Computed values

Crystal & Symmetry & Case & Functional & Remark & Result \\
\hline
reaction Cu(P(CH3)3)(Cp)* → Cu(cyclo[CCHCHCHCH])(P(CH3)3)* + H* on Cu(111) & - & - & r2SCAN+rVV10//rev-vdW-DF2 & the same calculation in rev-vdW-DF2 missed its lab check & Ea from the adsorbed reactant 1.28 eV; apparent activation energy relative to the gas-phase reactant -0.89 eV \\
carborundum & No. 186 & gallium on the silicon sublattice at the Si core of a vacancy-type Frank partial, polytype 4H, Burgers vector b = 1/4[0001], line sense ⟨11-20⟩, fault lying in (0001), best core structure located, defects 12.3 Å apart along the core & HSE06 on r2SCAN geometries & the same calculation in r2SCAN missed its lab check in Si; the clean core has a lower form, which was corrected for & binding energy to the dislocation (positive = attractive) at a Fermi level 0.59 eV above the VBM 2.92 eV; binding energy to the dislocation (positive = attractive) at a Fermi level 2.27 eV above the VBM 0.77 eV \\
reaction HCOOH* → HCO* + OH* on Ir(211) precovered with 1.6 acac per nm² & - & 1.82 nm² cell, acac: acetylacetonate & r2SCAN+rVV10//rev-vdW-DF2 & the same calculation in rev-vdW-DF2 missed its lab check on clean surfaces' barriers; the layer has a lower arrangement that the search missed; counts from the reactant's rearranged layer; the top may be too high, as its layer is in a higher form than the reactant's; the search may have missed a lower arrangement of the layer; any barrier to entering the layer is left out & apparent activation energy relative to the gas-phase reactant -0.56 eV \\
gaseous Pt(OH)(Me-amd) & - & name: (N,N'-dimethylacetamidinato)(hydroxo)platinum & ωB97M-V without VV10//ωB97X-D3(BJ) & not checked against measurements & isotropic static electronic polarizability 16.2 Å³ \\